DFT results

[TM] CoYb₃(100) slab (Pnma), slab thickness = 14.3 Å: density of states within about 0.2 eV of the Fermi level = 0.694 states/eV per atom
[DFT-HSE06] PdRhLa₄(101) slab (P4/mcc), slab thickness = 7.1 Å: density of states within about 0.2 eV of the Fermi level = 0.939 states/eV per atom